Formula	Space group	Case	Method	Electronic density of states near the Fermi level (within about 0.4 eV) [states/eV per atom]	Spin polarization near EF [%]	Total spin moment per cell [μB]	Highest spin moment of any atom [μB]
full-Heusler FeCo₂Ga	-	Rh atom occupying a Fe lattice site, substitution level 1/8	DFT-LDA	0.750	-33.89	36.93	2.636
tetragonal Sc₄TiAl₃ intermetallic	#123	neutral Sc vacancy, calculated in a cell of 32 atoms	GGA-PBEsol	0.844	10.85	10.34	1.641